DFT results

Crystal, Symmetry, Case, Functional, Result, expt.
tetragonal Pt₅SiSb, "P4/mmm, No. 123", -, r²SCAN, shear modulus 26 GPa; Young's modulus 74 GPa, -
orthorhombic Hf₃Ag₄Ga₄ intermetallic, "Immm, No. 71", -, r²SCAN, energy of formation -0.18 eV per atom, -
Ag3SbSe3, R3c, (11-20) surface, r²SCAN, adsorption energy of whole H2 in r2SCAN -0.08 eV, -
BaAs2O6, C2/c, -, HSE06, net moment 0.00 μB per atom, -
orthorhombic Sc₇Co₂Te₂ (scandium cobalt telluride), "Imm2, No. 44", (001) facet, r²SCAN, surface energy 0.98 J/m², -
CrFeP, Pnma, -, r²SCAN, net moment 0.00 μB per atom, -
K3Mn2O8, R-3m, (01-15) surface, r²SCAN, surface energy 0.26 J/m², -
rhombohedral ZrSnO₃ (zirconium tin oxide), "R-3, No. 148", F interstitial, "the study of a defect (r2SCAN+rVV10, against HSE06's band edges)", "defect's formation energy in mid-gap, under the growth that favours it 0.45 eV; mid-gap cost of interstitial F from its element -3.33 eV", -
tetragonal Ir₄Ge₅ (iridium germanide), "P-4c2, No. 116", (112) facet, r²SCAN, adsorption energy of whole H2O in r2SCAN -0.71 eV, -
Pd4InAs, Pnma, (114) surface, the study of adsorption in BEEF-vdW (on RPBE's structures), spread of the adsorption energy of CO over BEEF-vdW's ensemble 0.14 eV, -
rhombohedral Zr₅Ga₂C₃ (zirconium gallium carbide), "R-3m, No. 166", (10-11) facet, PBEsol, surface energy 2.13 J/m², -
rhombohedral Pb₄SnTeS₄, "R3m, No. 160", -, r2SCAN+rVV10, shear modulus 31 GPa; Young's modulus 78 GPa, -
ZnGaAsS, R3m, -, r2SCAN+rVV10, volume 21.0 Å³ per atom, -
monoclinic AlRuO₄ (aluminum ruthenium oxide), "P2₁/c, No. 14", C interstitial, r²SCAN, volume that one added C atom takes up 8.0 Å³; change of the cell's net moment with one C atom added 2 μB, -
orthorhombic SrB₂O₄, "Pbcn, No. 60", -, an optimally tuned hybrid (PBE-based), tuned share of exact exchange at short range 36.4 %; spread of the Wannier function that it's tuned on 1.11 Å², -
zircon-type LuVO₄, -, -, G0W0@r2SCAN, calculated band gap by G0W0 5.13 eV, band gap = 3.8 eV (single crystal)